Simulation summary

PBE gives a neutral Nb vacancy in HfNbC2 (Pmmn) (32-atom cell) a density of states within about 0.4 eV of the Fermi energy of 0.266 states/eV per atom.

PBE0@PBE gives the (11-20) surface of wurtzite BeO (P63mc) (8.1 Å film) an electron affinity (EA) of 0.73 eV. Experimentally, BeO (P63mc) has an electron affinity of 1.5 eV.

vdW-DF2 gives LaY (P3m1, trigonal) (remark: doubtful: it includes the strain energy of another functional's geometry) a formation energy of 0.03 eV per atom.

optB86b-vdW gives a Hf substitutional on Na in C15 NaAu$_{2}$ (1 in 8) a density of states within about 0.4 eV of the Fermi energy of 0.375 states/eV per atom.

PBE predicts that substitutional Mn in Nb (12.5% Mn) has a density of states within about 0.4 eV of the Fermi energy of 1.210 states/eV per atom.

MACE-MPA-0 (machine-learned potential) predicts that Co substituting for Zn in Zn2C (Pnnm) (1 in 16) has a substitutional energy of -0.10 eV.

PBEsol gives YSiGeTaO$_{8}$ (I-4, tetragonal) (remark: doubtful) an average nearest-neighbor distance around Ge (CN = 4) of 1.778 Å.

PBE+D3(BJ) gives TiSn$_{2}$S$_{4}$Se$_{2}$ (Cm, monoclinic) an average layer spacing d$_{avg}$ of 5.807 Å.

HSE06+D3(BJ) gives the rocksalt LiCl (110) surface (14.3 Å film) a calculated E$_{g}$ (direct) of 6.383 eV. In the lab, bulk LiCl (rock-salt, Fm-3m) shows a band gap of 9.5 eV (approximate).

PBE gives Ti$_{2}$N$_{2}$O (Cmc2$_{1}$, orthorhombic) a mean atomic volume of 16.7 Å^3/atom.

PBEsol gives the (110) surface of zircon-type LuPO4 (I41/amd) (9.6 Å film) a surface energy per unit area of 1.00 J/m^2.

r2SCAN gives a neutral Hf-on-Nb antisite defect in HfNbAlC (P-3m1, trigonal) (32-atom cell) a density of states within about 0.4 eV of the Fermi energy of 0.326 states/eV per atom.